{"formula": "interstitially N-doped (011) twin boundary of C54-TiSi₂", "case": "areal solute density 0.88 atoms/nm², lattice parameters ordered a < b < c", "xc": "r²SCAN", "smallest distance between an nitrogen atom and any silicon atom [Å]": 1.72, "smallest distance between an nitrogen atom and any titanium atom [Å]": 1.91, "Q_Bader of solute N [e]": -2.19, "Δδn (normal expansion, relative to clean GB) [Å]": 0.05}
{"formula": "(011) twin boundary in MnP-type NiSi with interstitial nitrogen", "case": "number of solute atoms per unit GB area = 1.51 nm⁻²", "xc": "r²SCAN", "smallest distance between an nitrogen atom and any silicon atom [Å]": 1.73, "smallest distance between an nitrogen atom and any nickel atom [Å]": 1.93, "Q_Bader of solute N [e]": -1.96, "Δδn (normal expansion, relative to clean GB) [Å]": 0.18}
{"formula": "IrSi (iridium monosilicide)", "sg": "Pnma", "case": "N in an interstitial position, most stable position, N coordination: 1 Si + 3 Ir", "xc": "r²SCAN", "closest N-Si contact [Å]": 1.71, "closest N-Ir contact [Å]": 2.05, "separation of the nitrogen atom from the closest ideal N-neighboring silicon lattice site [Å]": 1.25}
{"formula": "RhSi (rhodium silicide)", "sg": "Pnma", "case": "interstitial N diffusion, highest-lying saddle-point configuration for nitrogen migration in the [010] direction, 2-fold coordinated by silicon", "xc": "r²SCAN", "closest N-Si contact [Å]": 1.67, "separation of the nitrogen atom from the closest ideal N-neighboring silicon lattice site [Å]": 1.33, "N jump distance [Å]": 1.60}
{"formula": "interstitial N at the (112)[1-10] symmetric tilt grain boundary in C11b MoSi2", "case": "number of solute atoms per unit GB area = 1.22 nm⁻²", "xc": "r²SCAN", "smallest distance between an nitrogen atom and any silicon atom [Å]": 1.71, "Q_Bader of solute N [e]": -2.34, "Δδn (normal expansion, relative to clean GB) [Å]": 0.05}